| formula | functional | separation work [J m-2] | minimum interfacial distance [Å] | interface dipole [eV] |
|---|---|---|---|---|
| Fm-3m TmN(100) on P42/mnm MgSb2O6(001), fit 2 | r²SCAN+rVV10 | 2.47 | 2.17 | -2.71 |